DFT results

Calculations on a Zn atom (bonded to 4 O; 3.35 Å from the defect) at an O vacancy holding two H (charge 0; as two H on metals; the missing O was bonded to 2 In and 2 Zn; nearest metals Zn at 1.8 Å, Zn at 2.0 Å, In at 2.2 Å, Ga at 3.4 Å and Ga at 3.5 Å) in amorphous InGaZnO4 (cooled at 270 K/ps) with LAK on r²SCAN geometries (remark: such values missed their lab check; a learned potential made the glass; includes a lasting rearrangement of the glass) yield a ⁶⁷Zn quadrupolar coupling constant C_Q of 25.5 MHz.